Computed values

Formula	System	Method	Theoretical direct band gap [eV]
monoclinic aluminium niobate(001) surface	slab thickness = 18.5 Å	HSE06@PBE	5.382